Computed values

| crystal | system | functional | remark | effect of solute on work of separation, per solute atom, Rice-Wang (positive = cohesion-enhancing, negative = embrittling), ground-state solute site on either fracture surface [eV] | change in work of separation per unit area (solute at its most stable site on either fracture surface) [J m⁻²] |
|---|---|---|---|---|---|
| Mg at the bcc Mo Σ13 (510)[001] symmetric tilt boundary | one solute atom per 0.76 nm² | DFT-r2SCAN | only its sign was checked against measurements | -1.50 | -0.32 |